Calculated properties

hexagonal Co3 H1 (P6$_3$/mmc, hexagonal) was studied in r2SCAN, where its ΔH$_f$ equals 0.05 eV/atom. Within r2SCAN, trigonal Pb1 Si3 Tl5 (P$\bar{3}$m1, trigonal) is found to have a ΔH$_f$ of 0.04 eV/atom. Within r2SCAN, monoclinic B3 Ni1 (C2/m, monoclinic) is found to have a ΔH$_f$ of 0.25 eV/atom. Within r2SCAN, triclinic B2 O6 Sc1 Y1 (P$\bar{1}$, triclinic) is found to have a ΔH$_f$ of -3.30 eV/atom.